Crystal & Symmetry & Functional & Incompressibility [GPa] \\
\hline
trigonal ZrNb2ReS8 & P3m1, no. 156 & rVV10 & 51 \\
monoclinic Sn2PtSe5S & Cm, no. 8 & rVV10 & 36 \\
hafnon (HfSiO4) & - & PBEsol & 235 \\
W2Nb2Ge3Si5 & P4mm & PBEsol & 194 \\
tetragonal Rb2CaF4 & I4/mmm, no. 139 & PBE0 & 37 \\
trigonal Rb6OPo2 & P-3m1, no. 164 & PBEsol & 14 \\
monoclinic HgZn3Se2Te2 & Pm, no. 6 & Stillinger-Weber (force field) & 62 \\
tetragonal YScCu2O2Se2 & P4mm, no. 99 & SevenNet-0+D3(BJ) (machine-learned potential) & 106 \\
orthorhombic MnNiIrSn & Pmmm, no. 47 & PBEsol & 191 \\
Al3BN2P2 & P-4m2 & PBEsol & 151 \\
LaRuIrGa2 & I-4m2 & PBEsol & 128 \\
orthorhombic Pt2Pd2Zn & Immm, no. 71 & PET-OMat-S (machine-learned potential) & 180 \\